Q: What does DFT-PBEsol give for the Sr-Pd compound SrPd (No. 63)?
A: The mean surface energy of the equilibrium shape is 0.62 J/m², the share of the equilibrium shape on its main form of face is 49 %, the flatness of the equilibrium shape is 1.49, the elongation of the equilibrium shape is 1.02, the sphericity of the equilibrium shape is 0.87 and the formation energy of a 5 nm particle is -0.406 eV per atom.